Computed values

AlGaSSe₂ (Cm) (Cm order with 71% unlike pairs) was studied in rSCAN (remark: doubtful: it includes the strain energy of another functional's geometry), where its relative energy E_rel (reference: Cc ordering) equals 0.160 meV atom⁻¹.

Within HSE06, CdGePAs (Pc) is found to have a relative energy E_rel (reference: Cc ordering) of 1.575 meV atom⁻¹.

Within PBEsol, Cu₂SiS₃ (Cm) is found to have a relative energy E_rel (reference: Cc ordering) of 117.3 meV atom⁻¹.

MgCd₂Te₃ (Cm) (Imm2 order) was studied in PBEsol, where its relative energy E_rel (reference: Cc ordering) equals -0.029 meV atom⁻¹.

Within PBEsol0, Hg3SeTe2 (Cm) (Cm order) (remark: doubtful: it includes the strain energy of another functional's geometry) is found to have a relative energy E_rel (reference: Cc ordering) of 2.611 meV atom⁻¹.

Within optB88-vdW, AuSn2Sb3 (Cm) (Imm2 order) (remark: doubtful: it includes the strain energy of another functional's geometry) is found to have a relative energy E_rel (reference: Cc ordering) of 2.119 meV atom⁻¹.

Cu₂SiSe₃ (Cm) (Cm order) was studied in rSCAN (remark: doubtful: it includes the strain energy of another functional's geometry), where its relative energy E_rel (reference: Cc ordering) equals 103.2 meV atom⁻¹.